Calculated properties

With r²SCAN, we obtain for InGa3NP2As (#25) (remark: without LO-TO splitting) a highest phonon wavenumber at q = 0 (without LO–TO splitting) of 556 cm-1.